{"formula": "Sm4N2S3", "sg": "No. 12", "case": "T = 600 K", "xc": "r2SCAN", "a-axis phonon thermal conductivity κ_ph [W/(m·K)]": 2.5, "lattice thermal conductivity κ_l in the b direction [W/(m·K)]": 5.2, "κ_L along c [W/(m·K)]": 2.8}
{"formula": "ScGe", "sg": "No. 141", "xc": "r2SCAN", "superconducting Tc (mu* = 0.10) [K]": 1.1, "superconducting Tc (mu* = 0.16) [K]": 0.18}
{"formula": "La2ZnRhO6", "sg": "P21/c", "xc": "r2SCAN", "remark": "may be too low, without LO-TO splitting", "high-frequency edge of the phonon DOS [cm⁻¹]": 651}
{"formula": "NiO2", "sg": "No. 186", "case": "T = 600 K", "xc": "r2SCAN+U+rVV10", "median mean free path of heat carriers [nm]": 82, "median group velocity of heat-carrying phonons [km/s]": 5.2, "median heat-carrier lifetime [ps]": 11}